Calculated properties

| formula | space group | system | theory | remark | result |
|---|---|---|---|---|---|
| CsAlCl₄ | Pnma, #62 | neutral aluminum-site vacancy, calculated in a cell of 24 atoms | r²SCAN | - | net μ_spin per cell 1 Bohr magnetons; max. atomic spin moment m_s 0.449 Bohr magnetons |
| CaNi₂Ga(101̄0) surface | P6₃/mmc, #194 | film thickness 3.5 Å | vdW-DF3-opt1 | doubtful | density of states within about 0.2 eV of the Fermi energy 0.854 states/eV per atom |
| Cs₂BaSn₂S₄(010) surface | C2/m, #12 | film thickness 6.2 Å | PBEsol | - | E_vac − E_CBM 2.42 eV |
| Pt₇PdGe₃Si₅ | Pm, #6 | - | HSE06 | - | density of states within about 0.4 eV of the Fermi energy 0.211 states/eV per atom |
| In₂Ga₅P₇ | Cm, #8 | hafnium dopant on an indium site (site 2 of 2), 1 of 4 replaced | HISS | - | computed largest gap near E_F 1.808 eV; computed gap between the highest occupied and lowest unoccupied levels 0.000 eV |
| ScHfPt₄In₂ | P6̄m2, #187 | neutral hafnium-site vacancy, calculated in a cell of 32 atoms | r²SCAN | - | density of states within about 0.4 eV of the Fermi energy 0.487 states/eV per atom |
| Sc₂NiCu₆(001) surface | C2/m, #12 | film thickness 11.2 Å | HSE06 | - | density of states within about 0.2 eV of the Fermi energy 0.402 states/eV per atom |
| ZnPo(110) surface | F4̄3m, #216 | film thickness 15.5 Å | HSE06 | - | average distance from each atom to its closest neighbor 2.720 angstrom; height difference between the highest and lowest nuclei in the film 13.89 angstrom; smallest interatomic separation 2.690 angstrom |
| HgZn4S3Te2 | Cm | neutral S vacancy (site 2 of 3), 30-atom cell | AM05 | - | computed largest gap near E_F 1.103 eV; computed gap between the highest occupied and lowest unoccupied levels 1.103 eV |
| B₁₃C₂ | R3̄m, #166 | indium dopant on a boron site (next to 2 C), 1 of 26 replaced | r²SCAN | - | density of states within about 0.4 eV of the Fermi energy 0.114 states/eV per atom |
| JBW zeolite SiO₂ | - | - | HSE06 | - | cell parameter a 5.236 angstrom; unit-cell parameter b 7.497 angstrom; c-axis lattice parameter 8.087 angstrom |
| fluorite-type PtSn₂ | Fm3̄m, #225 | scandium dopant on a tin site, 1 of 16 replaced | r²SCAN | doubtful | ΔE_sub -2.17 eV |